According to r2SCAN, SrCaCu$_{2}$H$_{6}$ (space group C2/c) has an electron mass (at 3° from c) of 0.22 m_e, an electron mass (along b) of 0.48 m_e and an electron mass (at 3° from the normal to the bc plane) of 0.85 m_e.